Simulation summary

We ran r2SCAN+rVV10 on the (110) surface of MgBeTe2 (I-42d) (ending in Te over MgBe) and found that its tensile surface stress averaged over directions is 0.3 N/m.

When a (101) slab of tetragonal CuIn3As2Se2 (No. 115) (top layer In, then As and Cu) is calculated with r2SCAN+rVV10, the work function is 4.07 eV.

When an Al_i center in cubic InAl3Sb4 (No. 215) (in the growth environment that most promotes this defect) is calculated with r2SCAN+rVV10 with HSE06 band edges (remark: further charges may be stable), the formation energy with Fermi level at valence band top (charge +3) is 1.43 eV, the formation energy with Fermi level at valence band top (charge +2) is 1.51 eV, the formation energy with Fermi level at valence band top (charge +1) is 1.86 eV and the formation energy with Fermi level at valence band top (charge 0) is 3.34 eV.

We ran r2SCAN with HSE06 band edges on V on Al's site in Ag2Al2SeS3 (C2) (in the growth that favours it most) and found that its formation energy with Fermi level in mid gap is 0.71 eV.

We ran HSE on the (010) surface of Ca7NbSi4O17F (Pc) (ending in half a plane of O over O, 2 O (out of 3 O), half a plane of O and Si, from the bulk band edges) and found that its electron affinity is 3.43 eV.

When a Cs_i center in orthorhombic Cs3AsS4 (cesium tetrathioarsenate) (No. 62) (in the growth environment that most promotes this defect) is calculated with r2SCAN+rVV10 with HSE06 band edges (remark: further charges may be stable), the formation energy with Fermi level in mid gap is 0.73 eV.

When P on Si's site in Li2In2SiSe6 (Cc) (in the growth that favours it most) is calculated with r2SCAN+rVV10 with HSE06 band edges (remark: further charges may be stable), the formation energy with Fermi level at valence band top (charge +1) is -0.82 eV, the formation energy with Fermi level at valence band top (charge -1) is 3.54 eV, the formation energy with Fermi level at valence band top (charge -2) is 6.46 eV and the formation energy with Fermi level at valence band top (charge -3) is 8.89 eV.

We ran r²SCAN on a dilute Si solute in Ta4N5 (I4/m) (remark: it replaces Ta; with a chemical potential of -1.7 eV for the replaced atom) and found that its heat of solution from its element is 1.13 eV.

When 6H-Ba3FeIr2O9 is calculated with r²SCAN, the magnetisation is 0.46 T and the spin polarisation at Fermi level is -100 %.

When an O_S center in orthorhombic Bi4Cu4S9 (No. 62) (Wyckoff position 4c at (0.03, 0.25, 0.88), growth conditions giving the defect its lowest formation energy) is calculated with r2SCAN with HSE06 band edges, the formation energy with Fermi level in mid gap is 0.50 eV.

We ran DD-RSH-CAM on interstitial H in HfTiO4 (P-1) (remark: further charges may be stable) and found that its emission width at 300 K (hole capture at charge 0) is 0.71 eV.

We ran HSE on an Al_Zr center in rhombohedral Sc3In3ZrSe8 (No. 166) and found that its transition level above valence band (0/-1) is 0.00 eV and its transition level below conduction band (0/-1) is 0.29 eV.

We ran r²SCAN on a (0001) slab of hexagonal Zr5ZnSb3 (No. 193) (top layer ZrZn (out of Zr2Zn), then Zr3Sb3 and, on the other side, top layer Zr (out of Zr2Zn), then Zr3Sb3) and found that its mean surface energy is 1.51 J/m² and its mean tensile surface stress averaged over directions is 1.8 N/m.

When a (11-22) slab of trigonal CaSiTeO6 (No. 149) (top layer O, then O, from the bulk band edges) is calculated with r²SCAN, the electron affinity is 3.80 eV.

We ran PBE0 on a Mg_Al-Sc_Al pair in wurtzite aluminum nitride and found that its binding energy (positive if they attract) (Mg_Al(0) + Sc_Al(0) → Mg_Al–Sc_Al(0)) is 0.03 eV and its binding energy (positive if they attract) (Mg_Al(-1) + Sc_Al(0) → Mg_Al–Sc_Al(-1)) is 0.01 eV.

When a neutral O vacancy in Ca5Ir3O12 (P-62m) (site 3f at 0.8 0 0, O-rich) is calculated with r²SCAN, the defect formation energy is 3.52 eV.

We ran HSE on a random alloy of In0.25Sc0.75TaO4 (P2/c) and found that its calculated band gap with spin-orbit coupling is 5.62 eV.

We ran r²SCAN on a (010) slab of double perovskite Ca2AlTaO6 (top layer half a plane of O, then half a plane of O, Ca, O, AlTa, O, Ca and 2 O) and found that its surface energy is 1.57 J/m2.

When La on Ba's site in BaMg(CO3)2 (R-3c) is calculated with HSE (remark: further charges may be stable), the transition level above valence band (+1/-1) is 4.85 eV, the transition level below conduction band (+1/-1) is 1.42 eV, the transition level above valence band (-1/-2) is 5.75 eV, the transition level below conduction band (-1/-2) is 0.52 eV, the transition level above valence band (-2/-3) is 5.77 eV and the transition level below conduction band (-2/-3) is 0.51 eV.

When a Li_Zn center in cubic Mg3ZnSe4 (No. 215) is calculated with r2SCAN+rVV10 with HSE06 band edges (remark: further charges may be stable), the unpaired electrons (charge 0) is 1 and the unpaired electrons (charge -1) is 0.00.

We ran r2SCAN+rVV10 with HSE06 band edges on a Vac_Sb center in rhombohedral Ga4AlSb5 (No. 160) (Wyckoff site 3a, x = 0, y = 0, z = 0.25) (remark: further charges may be stable) and found that its zero phonon line (electron capture at charge -1) is 0.60 eV and its relaxation energy (electron capture at charge -1) is 0.77 eV.

When a self-trapped electron in In2AsP (P-4m2) is calculated with r2SCAN+rVV10 (remark: no self-trapped carrier was found), the trapping energy is 0.00 eV.

When a (001) slab of monoclinic VTe2 (vanadium ditelluride) (No. 12) (top layer Te, then V) is calculated with r2SCAN+rVV10, the outer atoms move out from slab middle (Te) is 0.09 Å.

We ran r2SCAN with HSE06 band edges on a Sb_Rh center in monoclinic Sr2RhSbO6 (No. 14) (in the growth environment that most promotes this defect) (remark: further charges may be stable) and found that its formation energy with Fermi level at valence band top (charge +2) is -1.81 eV.